## a-Al2O3 slab with 7.2 surface OH per nm², reaction [C2F3O2]* + Mo(CO)6 → [C2F3O2]Mo(CO)5* + CO at a full inhibitor layer of CF3COOH (bound by CF3COOH + OH* → C2O2F3* + H2O; 3.6 per nm²), simulation cell cross-section 1.11 nm²
optB88-vdW//r2SCAN+rVV10 results
remark: not checked against measurements; one patch of a glass that a learned potential made; the slab has a lower form
E(adsorbed products) − E(separated reactants): 0.29 eV

## OH-covered Cu2O(100) (5.6 bridging OH per nm²), a model for native Cu oxide, reaction MoF6 → MoF5* + F*, simulation cell cross-section 1.43 nm²
rev-vdW-DF2//r2SCAN+rVV10 results
remark: not checked against measurements
E(adsorbed products) − E(separated reactants): -0.64 eV

## the reaction TaHCp2* → TaCp2* + H* on Si-terminated TaSi2(10-12)
rev-vdW-DF2 results
remark: this method puts whole depositions too far uphill
surface reaction energy ΔE, each adsorbate in its own cell: 0.23 eV

## reaction Al(C2H5)(Cp)* → Al(C2H5)* + (Cp)* on Al/Ir-terminated IrAl(110)
RPBE//rev-vdW-DF2 results
remark: this method puts whole depositions too far uphill
surface reaction energy ΔE, each adsorbate in its own cell: -0.07 eV

## surface reaction CH2C* → CHC* + H* on the Si-terminated MnP-type RhSi(011) surface (axes b < a < c)
r2SCAN+rVV10//rev-vdW-DF2 results
remark: not checked against measurements
surface reaction energy ΔE, each adsorbate in its own cell: 0.19 eV

## Ti(NH)Cl(ads) → Ti(NH)(ads) + Cl(ads) on TiN(100) with mixed N/Ti termination
RPBE//rev-vdW-DF2 results
remark: this method puts whole depositions too far uphill
surface reaction energy ΔE, each adsorbate in its own cell: 1.39 eV

## *MoO(HCl)NCl3 → *MoONCl3 + *HCl on β-Mo2N(001) (Mo/N-terminated)
RPBE//rev-vdW-DF2 results
remark: this method puts whole depositions too far uphill
surface reaction energy ΔE, each adsorbate in its own cell: -0.06 eV

## CH3OH* → CH3* + OH* over the Si-terminated (011) facet of PtSi (b < a < c)
RPBE//rev-vdW-DF2 results
remark: not checked against measurements
surface reaction energy ΔE, each adsorbate in its own cell: -2.53 eV

## elementary step HCOOH* + I* → HCOO* + HI* on Cu(111)
optB88-vdW//rev-vdW-DF2 results
remark: not checked against measurements
surface reaction energy ΔE, each adsorbate in its own cell: 1.16 eV

## bare (-111) surface of monoclinic HfO2, ligand transfer O* + SO2Cl2 → O-SO2Cl* + Cl*, which hands Cl to a top Hf atom (originally bonded to 6 O), 1.31 nm^2 surface supercell
r2SCAN+rVV10 results
remark: not checked against measurements; the ligand ends on another atom
product energy with respect to the separated reactants: -2.61 eV
energy of reaction at the most stable site found, referenced to the separated reactants: -3.42 eV

## reaction HI* + O* → OH* + I* on Ru/Si-terminated CsCl-type RuSi(110)
optB88-vdW//rev-vdW-DF2 results
remark: not checked against measurements
surface reaction energy ΔE, each adsorbate in its own cell: -1.31 eV

## W native oxide, modeled as a-WO3 with 4.1 OH/nm², reaction O-H* + MoO2Cl2 → O-MoO2Cl* + HCl at a full inhibitor layer of acetic acid (bound by AcOH + OH* → C2H3O2* + H2O; 3.4 per nm²), less one molecule per cell,, simulation cell cross-section 1.46 nm²
ωB97M-V//r2SCAN+rVV10 results
remark: not checked against measurements; a structure isn't fully relaxed; one patch of a glass that a learned potential made
E(separated products) − E(separated reactants): -0.09 eV